DFT results

The etch step NF3(g) → 2 F (each on 1 Zr) + F (on 2 Zr) + N (on 1 O), which forms NO, where the NO is held as a cation (NF3 breaking its N-F bond) on pristine monoclinic ZrO2(-111) (1.33 nm² cell) was studied in RPBE//r2SCAN+rVV10 (remark: not checked against measurements), where its activation barrier (from the adsorbed state) equals 0.29 eV, its transition-state energy (relative to the separated reactants) equals 0.51 eV, its reverse barrier equals 5.01 eV and its overall barrier (largest rise from any state to a later one) equals 0.51 eV.
An O atom (bonded to 2 In, 1 Ga and 1 Zn; 3.29 Å from the defect) at an O vacancy (charge 0; the missing O was bonded to 1 In and 3 Zn; nearest metals Zn at 1.7 Å, Zn at 1.9 Å, In at 2.0 Å, Zn at 2.5 Å and Ga at 3.5 Å) in amorphous InGaZnO4 (a-InGaZnO4) was studied in r2SCAN (remark: not checked against measurements; a learned potential made the glass; it may ionize in a larger cell; with the core hole its sign may differ), where its initial-state O 1s binding-energy shift (relative to its element's mean in the defect-free film) equals -0.10 eV and its initial-state O 1s binding-energy shift (relative to the same atom without the defect) equals -0.50 eV.
the reaction RhCp(CO)* → Rh(Cp)* + CO* on Rh(111) was studied in rev-vdW-DF2, where its Rh-C distance in the transition state (breaking bond) equals 2.68 Å, its magnitude of the transition state's imaginary frequency (rigid slab) equals 59 cm-1, its net Bader charge on the adsorbate in the transition state equals 0.12 e and its zero-point correction to the forward barrier equals 0.07 eV.
Within PBEsol ΔSCF on r2SCAN+rVV10 geometries, an O atom (bonded to C, and to Hf of the surface) of intact adsorbed HCOOH on amorphous HfO2 with 6.7 OH groups/nm² (coverage 0.84 per nm²) (remark: not checked against measurements; one small patch, and a learned potential made the glass; at best metastable, as a reacted form is lower; less sure, as electrons probably drifted into a level that the hole pulls down) is found to have a core-level O 1s binding-energy shift (relative to O bonded to C in gaseous HCOOH) of -1.39 eV.
tetragonal (P42/nmc) Hf0.5Zr0.5O2 with Ga on 6.25% of the cation sites and compensating vacancies on 1.56% of the O sites (stress-free, one quasi-random Hf15Zr15Ga2O63 cell) was studied in r2SCAN+rVV10, where its mean Born effective charge of Ga equals 3.30 e, its mean Born effective charge of Hf equals 5.24 e, its mean Born effective charge of Zr equals 5.37 e and its mean Born effective charge of O equals -2.63 e.
Within r2SCAN+rVV10, the reaction O-[C2H6ClSi]* + MoO2Cl2 → O-MoOCl2(O[C2H6ClSi])* at a full inhibitor layer of dichlorodimethylsilane (bound by SiMe2Cl2 + H* → SiC2H6Cl* + HCl; 2.8 per nm²) on amorphous SiO2 with 4.1 OH per nm² (1.45 nm² cell) (remark: one patch of a glass that a learned potential made; the slab has a lower form) is found to have a Bader charge of the reacting Si atom at the transition state of 3.04 e and a Bader charge of the reacting Mo atom at the transition state of 2.53 e.
Within PBE0-D3(BJ)/SMD//B3LYP-D4, the aqueous reaction H2SO4 + Ge(OH)3(OSiH3) → S(O)2(OH)(OGe(OH)3) + SiH3(OH) (undissociated molecules at 1 mol/L in pure water, no explicit solvent) (remark: checked against only a few measurements) is found to have a Gibbs energy of reaction at 25 °C of 5.9 kJ/mol.
The removal of one surface atom as PtCl2(g) on Cl-adsorbed Pt(111) (θ = 15.0 Cl/nm², initially adsorbate-free surface) (0.80 nm² cell) was studied in rev-vdW-DF2//r2SCAN+rVV10 (remark: not checked against measurements; a rebuilt layer, which a real surface needn't reach; an upper bound), where its removal energy (at the easiest site found, with any ligands taken from the surface) equals 2.46 eV.
Within ωB97M-V//ωB97X-D3(BJ), electron-impact cracking of ScOBr gas to ScBr⁺ + O + 2e⁻ (remark: not checked against measurements; unsure, as CCSD(T) disagrees) is found to have a thermochemical threshold energy at 0 K of 13.42 eV.
Bis(ethylcyclopentadienyl)ruthenium adsorbed on a full inhibitor layer of iodoethane (bound by EtI → C2H4* + I* + ½ H2; 2.5 per nm²), less one molecule per cell, on clean (0001) surface of ruthenium (1.57 nm² cell, gas at 10 Pa) was studied in transition-state theory on rev-vdW-DF2//r2SCAN+rVV10 (remark: not checked against measurements; with estimated vibrations), where its log10 of the equilibrium fractional coverage by the intact molecule, ignoring reactions (250 °C) equals -2.4.
BMe3 adsorbed on Si0.5Ge0.5(100)-(2×1), with one H on each dimer atom (coverage 0.82 per nm², intact) was studied in r2SCAN+rVV10 (remark: one random arrangement of the alloy), where its deformation energy of the surface equals 0.01 eV, its deformation energy of the adsorbate equals 0.00 eV, its interaction energy of the deformed adsorbate and surface equals -0.31 eV and its nonlocal dispersion term of the adsorption energy equals -0.25 eV.
gaseous Al(OH)2 (name: dihydroxoaluminium) was studied in ωB97M-V without VV10//ωB97X-D3(BJ) (remark: not checked against measurements), where its mean static electronic polarizability equals 6.76 Å³.
a shorted capacitor of tetragonal (P4mm) KNbO3 (001) between NiO2-ended LaNiO3(001) electrodes (17 cation planes thick, ending in KO, cubic perovskite LaNiO3 strained to fit the film, abrupt single-domain model) was studied in spin-polarized r2SCAN+rVV10 on geometries relaxed without spin (remark: the same calculation in HSE06 missed its lab check; sensitive to spin; carriers spilled into the film in r2SCAN+rVV10, so barriers and fields reflect a pinned band edge, not the interface), where its electron barrier (interface that the polarization points away from) equals 2.08 eV, its electron barrier (interface that the polarization points toward) equals 1.68 eV, its hole barrier (interface that the polarization points away from) equals -0.11 eV and its hole barrier (interface that the polarization points toward) equals 0.30 eV.
W in an interstitial position (W_i) in α-calcium difluoride was studied in r2SCAN with HSE06 band edges (remark: a lower state may be missing; spin-orbit coupling matters here, and is left out; less sure for a partly filled d or f shell; the host's gap may be too narrow), where its transition level above valence band (+1/0) equals 7.47 eV and its transition level below conduction band (+1/0) equals 1.97 eV.
The etch step (*Si)2SiF2 + HCl(g) → (*Si)SiClF2 + *SiH (HCl breaking the Si-Si back bond; once the site has reacted with 1 F2) on silicon (100) surface in the 2×1 reconstruction with one fluorine atom at each end of every dimer (1.18 nm² cell) was studied in r2SCAN+rVV10, where its Si-Cl distance at the transition state (a bond that the reaction forms) equals 2.34 Å, its Si-H distance at the transition state (a bond that the reaction forms) equals 1.81 Å, its Cl-H distance at the transition state (a bond that the reaction breaks) equals 1.54 Å, its Si-Si distance at the transition state (a bond that the reaction breaks) equals 2.76 Å and its lower bound on the transition state's imaginary frequency equals 705 cm-1.
Within transition-state theory on HSE06-D3(BJ)//r2SCAN+rVV10, the reaction N-H* + Ru(EtCp)(dmpd) → N-Ru(EtCp)* + Hdmpd (Ru(EtCp)(dmpd) = (2,4-dimethylpentadienyl)(ethylcyclopentadienyl)ruthenium) on amorphous Si3N4 with 4.3 NH2 and 4.3 NH per 100 Å² of surface (1.16 nm² cell, gas at 10 Pa) (remark: r2SCAN+rVV10 missed its lab check on sticking probabilities; crowded by its periodic images; its edge-sharing tetrahedra may be unusually reactive; one patch of a glass that a learned potential made; the product can fall back, so it assumes a further step that takes 1 s; the saddle may be that of another motion; the slab has a lower form) is found to have a log10 of the net rate per site in s⁻¹, ignoring competing reactions (150 °C) of -12.2, a log10 of the net rate per site in s⁻¹, ignoring competing reactions (250 °C) of -9.1, a log10 of the net rate per site in s⁻¹, ignoring competing reactions (350 °C) of -6.9 and a log10 of the net rate per site in s⁻¹, ignoring competing reactions (450 °C) of -5.2.